[DFT-r2SCAN] B2 RuAl [Pm-3m], neutral H interstitial, 32-atom cell: density of electronic states g(E) within roughly 0.4 eV on either side of the Fermi level = 0.651 states/eV per atom
[DFT-PBEsol] NiCoO2 [R-3m], (11-20) surface plane, 5.6 Å thick film: average distance from each atom to its closest neighbor = 1.795 Å, slab thickness d between the centres of the outermost atoms = 4.065 Å, minimum distance between any two atoms = 1.768 Å
[WC] NiPd2Sb4 [Cm]: formation enthalpy = -0.22 eV per atom
[DFT-PBE] tin dioxide [I-42d], (110) surface plane, 10.3 Å thick film: ionization energy = 7.78 eV [experimental value: SnO2 (P42/mnm): ionisation energy 7.9 eV (valence band maximum relative to vacuum)]
[vdW-DF-cx] Ta2PdSe6 [C2/m], 2D sheet, 1 ML: density of electronic states g(E) within roughly 0.2 eV on either side of the Fermi level = 0.132 states/eV per atom
[DFT (LDA)] CsTlClI [P4mm], (110) surface, 7.0 Å film: ionization energy = 5.23 eV
[rigid-ion Morse (force field)] Al4GeO8 [C2/m]: K_0 = 201 GPa
[MACE-MPA-0 (machine-learned potential)] BaTiTe3 [P63/mmc]: volume = 31.8 Å3/atom